DFT results

TeSe2 [C2], -1.6% axial strain in the [010] direction | HSE06+D3 | volume 30.2 Å³ per atom
AlB2-type YSi2, +1.2% axial strain in the [1-100] direction | SCAN+rVV10 | density of states within about 0.2 eV of the Fermi level 0.531 states/eV per atom | mean Fermi velocity 7.351 10⁵ m/s | uniaxial stress, positive in tension -2.515 GPa
AlB4N5 [Imm2] | r2SCAN | lattice constant a 2.657 Å | lattice constant b 13.40 Å | lattice constant c 3.771 Å | density 3.470 g/cm³ | mean distance to the nearest neighbour 1.593 Å | shortest distance from B to its first shell of neighbours 1.545 Å
Cs2NaTa3O9 [P-3m1] | r2SCAN | electron effective mass 0.43 electron masses
MgZnGe2O6 [R3] | PBEsol | transverse speed of sound in a polycrystal 3.820 km/s | elastic Debye temperature 592.5 K
RbKCd2As2 [P-3m1], on the lattice of RbKCd2P2 | PBEsol (remark: without LO-TO splitting) | highest zone-center phonon 232 cm⁻¹
In4NAs2Bi [R3m], keeping the In4NAs2Sb lattice | MS-PBEl | density of states within about 0.2 eV of the Fermi level 0.144 states/eV per atom
WTaNb2C2 [P3m1] | PBEsol | density of states within about 0.2 eV of the Fermi level 0.353 states/eV per atom | shear modulus (Hill average) 133.7 GPa | Young's modulus (Hill average) 343.3 GPa | elastic constant C11 480.0 GPa | elastic constant C12 155.3 GPa | elastic constant C13 156.7 GPa
Rb2VCl3F [Immm] | HSE06 (remark: not the ground state) | lowest optical phonon at the zone centre (negative if imaginary) 47.23 cm⁻¹
HfTi2Fe3Al6 [Imm2] | rev-vdW-DF2 (remark: doubtful) | electron effective mass 3.20 electron masses
PdCu4Sb [F-43m], at 4 GPa | r2SCAN+rVV10 | theoretical band gap 0.00 eV
CoAsTe [Pmn21] | PBEsol (remark: doubtful: two programs disagree under PBEsol) | Drude plasma energy (mean over directions) 2.255 eV
PoGa2S4 [I4/m], (001) plane strained biaxially by +3.6% | r2SCAN | energy relative to the unstrained cell 6.880 meV/atom | mean in-plane stress, positive in tension 1.138 GPa
Y3LuAl4 [Im-3m] | PBEsol | volume 22.2 Å³ per atom
La2ZnSi [Fm-3m] | PBEsol | elastic constant C44 39.36 GPa | Drude plasma energy (mean over directions) 3.763 eV | resistivity times mean free path, ρλ (mean over directions) 18.21 10⁻¹⁶ Ω m² | Poisson's ratio (Hill average) 0.303 | longitudinal speed of sound in a polycrystal 3.992 km/s | transverse speed of sound in a polycrystal 2.122 km/s
K2ScSbTe3S [Pm], +1.2% uniaxial strain along [001] | r2SCAN | static dielectric constant 21.0
Sr2SeS2 [C2/m] | PBEsol (remark: doubtful) | static dielectric constant 20.9
SrAgPt2Sn [I-4m2] | HSE06 | density of states within about 0.2 eV of the Fermi level 0.361 states/eV per atom
RuNiIr [I4mm] | TM | volume 12.8 Å³ per atom
NaBaAs [P63/mmc] | optPBE-vdW | lowest optical phonon at the zone centre (negative if imaginary) 64.70 cm⁻¹
Sn2SeTe [Pmm2] | optPBE-vdW | volume 31.8 Å³ per atom
WAl [P-6m2] | LDA | theoretical band gap 0.00 eV
AlCl3 [R-3c] | r2SCAN | density 2.718 g/cm³ | mean distance to the nearest neighbour 2.342 Å | lattice constant a 5.940 Å | lattice constant c 15.99 Å | mean distance from Al to its 6 nearest neighbours 2.342 Å; vs experimental value: AlCl3 (C2/m): density = 2.4 g/cm³ (293 K, printed as specific gravity)
Ti4ZnCoN2 [Amm2], (010) plane strained biaxially by +2.4% | BEEF-vdW | density of states within about 0.2 eV of the Fermi level 0.652 states/eV per atom
InAlGa2P3As [Pm] | GFN1-xTB (tight binding) | highest zone-centre vibration of the computed cell 384.2 cm⁻¹ | energy of mixing from InGa3P3As and InAl3P3As in the Amm2 structure -28.41 meV/atom
Ba2Bi2O2S3 [C2/m], (100) plane strained biaxially by -1.5% | PBEsol | volume 23.5 Å³ per atom
ZrPt2S6 [C2/m] | rVV10 | electron effective mass 0.77 electron masses
TiCu3In4 [P4/mmm] | PBEsol | formation energy 0.04 eV per atom
rock-salt ScN [Fm-3m], (110) plane strained biaxially by -3% | PET-OMat-S (machine-learned potential) | lowest optical phonon at the zone centre (negative if imaginary) 278.7 cm⁻¹
Au2InSn2Sb [P-4m2] | r2SCAN+SOC (remark: doubtful: it includes the strain energy of another functional's geometry) | formation energy -0.07 eV per atom
Cd2HgSe3 [Cc], (001) plane strained biaxially by -0.75% | HSE06 | theoretical band gap 0.94 eV
GaAlBP3 [Imm2] | PBEsol | formation energy -0.27 eV per atom